At the Eliashberg theory (on r2SCAN's linear response, with PBEsol's spin-orbit correction) level, orthorhombic Hf3 N1 Sc1 [Pmn2<sub>1</sub>] shows a γ (r2SCAN, with SOC correction if any) of 10.94 mJ/(mol K²), a T<sub>c</sub> (anisotropic Eliashberg, r2SCAN, any SOC correction included) of 0.2 K, an electron-phonon coupling constant of 0.36, a superconducting T<sub>c</sub> within the isotropic approximation to Eliashberg theory of 0.1 K, a clean-limit λ<sub>L</sub> (r2SCAN, SOC-corrected where applicable) of 127 nm and a clean-limit coherence length (r2SCAN, with any SOC correction) of 1474 nm.
At the r2SCAN+rVV10 level, Cd2SbAs [P21/c] shows a magnetic moment per atom of 0.00 μB per atom.
According to HSE06 hybrid DFT, orthorhombic Mn1 O2 [Pbcn] has a calculated energy gap of 2.40 eV. In the lab, Mn1 O2 (β) shows a band gap of 0.26 eV (thermal gap from intrinsic conduction, intrinsic conductivity vs temperature).
At the Boltzmann equation in PET-MAD, on a structure that the potential relaxed and DFT didn't level, trigonal Al1 La1 O6 Te1 [P312] (temperature: 300) shows an average lattice thermal conductivity at 300 K from the Boltzmann transport equation with a machine-learned potential of 8.46 W/(m·K), a largest eigenvalue of the κ<sub>l</sub> tensor at 300 K (MLIP + BTE) of 8.69 W/(m·K), a lowest directional lattice thermal conductivity at 300 K from the Boltzmann transport equation with a machine-learning interatomic potential of 8.00 W/(m·K), a MLIP-based Boltzmann-transport lattice thermal conductivity anisotropy (highest/lowest direction) at 300 K of 1.09, an isotropic average of κ<sub>l</sub> at 300 K in the absence of isotopic disorder (MLFF-based Boltzmann transport calculation) of 8.51 W/(m·K) and a mode-averaged relative phonon linewidth ⟨Γ/ω⟩ (MLFF + BTE, 300 K) of 1.14 %.
At the G₀W₀@r2SCAN level, hexagonal Be1 Si1 Ta1 [P6<sub>3</sub>/mmc] shows an excited-electron lifetime at 2 eV from one-shot GW of 8.2 fs, a G0W0 electron inelastic mean free path at 2 eV of 4.8 nm, a G0W0 electron inelastic mean free path at 5 eV of 1.5 nm, a G0W0 quasiparticle lifetime of holes 2 eV below the Fermi level of 11.1 fs and a G0W0 hole inelastic mean free path at 2 eV of 6.3 nm.
At the r2SCAN meta-GGA level, a trigonal B1 Cu2 Pm1 S4(10-10) slab [P3<sub>1</sub>21] shows a surface energy of 0.61 J/m².
At the r2SCAN, with independent particles level, cubic La1 O4 Pd3 [Pm-3n] shows a film extinction coefficient at 193 nm of 1.44 and a refractive index n of the film at 193 nm of 1.90.
At the r2SCAN+U, from the elastic constants level, orthorhombic Cu1 O4 Pd3 [Pmna] shows a compressional wave speed in the polycrystal of 5.48 km/s, a v<sub>t</sub> (polycrystal) of 2.30 km/s and a Θ<sub>D</sub> (elastic) of 323 K.